First-principles data

## O_ads on Ru(0001) (O2 dose 30 L, dosing temperature 400 K)
BEEF-vdW (VASP) results
differential E_ads(O) at final coverage: -1.76 eV
average E_ads of O: -2.21 eV

## O_ads on Au(111) (O2 dose 30 L, dosing temperature 400 K)
BEEF-vdW (VASP) results
differential E_ads(O) at final coverage: 0.044 eV
average E_ads of O: -0.0040 eV

## O_ads on Rh(111) (O2 dose 30 L, dosing temperature 600 K)
the mean of r²SCAN and BEEF-vdW results
differential E_ads(O) at final coverage: -1.39 eV
average E_ads of O: -1.70 eV

## O_ads on W(110) (O2 dose 1.5 L, dosing temperature 200 K)
PET-MAD (a learned potential) results
differential E_ads(O) at final coverage: -4.90 eV
average E_ads of O: -4.79 eV

## O_ads on Pt(111) (O2 dose 30 L, dosing temperature 400 K)
BEEF-vdW (VASP) results
differential E_ads(O) at final coverage: -0.955 eV
average E_ads of O: -0.951 eV

## oxygen adsorbed on a single atomic layer of ruthenium on platinum (111) after a dose of 3 langmuir of O2 at 350 kelvin
PET-MAD (a learned potential) results
differential E_ads(O) at final coverage: -3.09 eV
average E_ads of O: -3.84 eV